DFT results

With transition-state theory on r2SCAN+rVV10 with PBEsol's prefactor, we obtain for a single adsorbed Ru atom at a B step on Ru(0001) with a triangular microfacet and an ordered In in every third edge site (remark: this method missed its lab check on barriers; the adatom is metastable, as it's lower once it enters or rearranges the surface; the program warned about an electronic state; functionals disagree on its spin; the slab's magnetism may be an artefact; the added element's arrangement is assumed) a hopping rate per path along the step edge, at its foot, at 25 °C of 2.5e-08 s⁻¹, a hopping rate per path along the step edge, at its foot, at 100 °C of 0.00024 s⁻¹, a hopping rate per path along the step edge, at its foot, at 250 °C of 8.7 s⁻¹ and a hopping rate per path along the step edge, at its foot, at 400 °C of 2900 s⁻¹.

With HSE06 ΔSCF on r2SCAN+rVV10 geometries, we obtain for a C atom (in C6H10; bonded to 2 C, and to Si of the surface) of reacted 3-hexyne (turned into C7H13 (with CH3 from the slab, on Si)) on trimethylsilylated α-cristobalite SiO2(101) (2.4 OSiMe3/nm², 2.4 OH/nm²) (coverage = 0.61/nm2) (remark: not checked against measurements; one of several forms of this termination; other products may be lower) a core-level C 1s binding-energy shift (relative to C bonded to 2 C in gaseous hexyne) of -1.62 eV.

With LC-ωPBE, we obtain for a Si dangling bond (backed by one Ge, one O and one Si) near the interface of HfO2/SiO2 on Si0.5Ge0.5(001) strained to Si (0.7 Å into the Si0.5Ge0.5 from interface 1, the upper (001) face of Si0.5Ge0.5 against SiO2, total charge 0, reaction: Si• + H2O → Si-OH + H) (remark: one path at one site in one model; the molecule starts bonded to another atom; the released atom ends up bonded, not free; not checked against measurements) a forward reaction barrier of 2.35 eV.

Calculations on Zn-Si co-doped wurtzite Al0.75Sc0.25N with 2.08% Zn and 2.08% Si on the cation sites (fully relaxed, single Al34Sc12SiZnN48 SQS) with HSE (remark: the same calculation in r2SCAN+rVV10 missed its lab check) yield an εxx^∞ (x ⊥ c) of 4.63 and an out-of-plane optical dielectric constant (parallel to c) of 4.83.

Calculations on Hf-doped ZnO (P63mc, 2.78% of Zn sites substituted, 1.2×10²¹ cm⁻³) (periodically repeated neutral dopants, lattice constants fixed at the undoped r2SCAN values, no SOC) with LAK on r2SCAN geometries (remark: not checked against measurements) yield a Fermi energy measured from the bottom of the conduction band of 1.616 eV.

With PBEsol ΔSCF on r2SCAN+rVV10 geometries, we obtain for a surface O atom (bonded to 3 Mo, and to Si of the adsorbate; 0.3 Å above the adsorbate-free surface's top heavy atom) beside reacted SiHCl3 (split into Cl2HSi (on O) and Cl (on Mo)) on Mo(110), with half a layer of O in threefold hollows (2×1) (coverage 0.89 per nm²) (remark: its lab check passed, but had no case like this; other products may be lower) an O 1s core-level binding energy relative to EF (calibrated against one experimental peak) of 532.05 eV.

Calculations on an In atom (bonded to 5 O; 3.45 Å from the defect) at interstitial H (charge -1; as H on metal; nearest metals Ga at 1.6 Å, Zn at 3.1 Å, Zn at 3.2 Å, Ga at 3.2 Å and Zn at 3.3 Å) in low-density amorphous InGaZnO4 (5.24 g/cm³) with r²SCAN (remark: such values missed their lab check, which had only other elements; a learned potential made the glass; usually not the lowest form at this charge) yield a ¹¹⁵In quadrupole coupling C_Q (eQV_zz/h) of 238 MHz and a ηQ of 0.69.

With PBE0-D3(BJ)//ωB97X-D3(BJ), we obtain for O⁺ fragment ion production via e⁻ + SbO(OH)2 → Sb(OH)2 + O⁺ + 2e⁻ in the gas phase (remark: not checked against measurements) a 0 K thermochemical threshold energy of 17.05 eV.

Calculations on the loss of one H atom from adsorbed CH2CH to the Al/Ir-terminated IrAl(110) surface, leaving CH2C* and H* with RPBE//rev-vdW-DF2 yield an energy barrier for the surface reaction from the adsorbed initial state of 0.67 eV.

With PBE0-D3(BJ), we obtain for the gas-phase reaction ZrEtCl3 → ZrCl3 + Et an interatomic distance from zirconium to the carbon atom of the leaving ligand in the reactant of 2.172 Å, a cumulative Wiberg-Mayer bond order of the leaving ligand to the remaining fragment of 0.92, a relaxed force constant of the cleaved bond, before cleavage of 201 N/m, a net Bader charge on the leaving group in the reactant of -0.42 e and a bond snapping energy (electronic, unrelaxed fragments) of 320 kJ mol⁻¹.

With harmonic transition-state theory on rev-vdW-DF2, we obtain for the reaction HCl* → Cl* + H* on Si-terminated C49-TiSi2(021) (axes a < c < b) (remark: this method missed its lab check on barriers) a log10 kf(200 °C) in s⁻¹ of 11.8, a log10 kf(300 °C) in s⁻¹ of 11.7, a log10 kf(400 °C) in s⁻¹ of 11.7, a 300 °C reverse rate constant per site at unit coverages, log10(k/s⁻¹) of -1.3 and a log10 of the reactive sticking coefficient at 300 °C of -0.6.

With r2SCAN on HSE06 geometries, we obtain for a vacant O site (Va_{O}) in m-zirconia (charge +1, spin 1/2, on the O site with 3 Zr at a mean 2.09 Å, about C1 symmetry, nucleus: O with 3 Zr at 2.06 to 2.12 Å, 3.63 Å from the atom with the most spin) an e²qQ/h for ¹⁷O of 0.81 MHz and a spin-up minus spin-down electron count in the atom's Voronoi cell of 0.040 electrons.